[r2SCAN+U] monoclinic AgMnO2 (space group C2/m, monoclinic): enthalpy of formation = -1.40 eV per atom
[r2SCAN+rVV10] trigonal CuB9N9I (space group P3, trigonal): enthalpy of formation = -1.27 eV per atom
[r²SCAN] monoclinic Cs2TlInF6 (space group C2/m, monoclinic): enthalpy of formation = -2.77 eV per atom
[r²SCAN] Hf3Ni2IrH3 (space group C2/c): enthalpy of formation = -0.54 eV per atom
[HSEsol] cubic potassium hexabromostannate(IV): enthalpy of formation = -1.29 eV per atom; vs experiment: K2SnBr6 (phase not stated): formation enthalpy = -1218 kJ/mol, or -1.4026 eV/atom (298 K)
[r2SCAN+rVV10] tetragonal AgHg2AlSe4 (space group I-42m, tetragonal): enthalpy of formation = -0.47 eV per atom
[r2SCAN+rVV10] monoclinic CaCdI4 (space group Cm, monoclinic): enthalpy of formation = -1.23 eV per atom
[r²SCAN] hexagonal Sc2CS (space group P63/mmc, hexagonal): enthalpy of formation = -1.54 eV per atom
[r²SCAN] monoclinic NaEuPt2Tl (space group Cc, monoclinic): enthalpy of formation = -0.61 eV per atom
[HSE06] tetragonal Ba2SiO4 (dibarium silicate) (space group I-42m, tetragonal): enthalpy of formation = -2.97 eV per atom; vs experiment: Ba2SiO4 (orthorhombic, Pnma): formation enthalpy = -2272.3 kJ/mol (298 K)
[r2SCAN+rVV10] orthorhombic CoTiTe2 (space group Cmce, orthorhombic): enthalpy of formation = -0.55 eV per atom
[r2SCAN+U] triclinic Ba7Mn2O9 (space group P-1, triclinic): enthalpy of formation = -2.54 eV per atom
[r²SCAN] orthorhombic PSeS (space group Fdd2, orthorhombic): enthalpy of formation = -0.05 eV per atom
[r²SCAN] hexagonal Zr5Pb3P (space group P63/mcm, hexagonal): enthalpy of formation = -0.72 eV per atom
[r2SCAN+rVV10] As (space group P-3m1): enthalpy of formation = 0.01 eV per atom; vs experiment: As (γ yellow): formation enthalpy = 3.53 kcal/mol, or 0.153 eV/atom (298 K)
[r2SCAN+U] cubic KNi2F6 (space group Fm-3m, cubic): enthalpy of formation = -2.29 eV per atom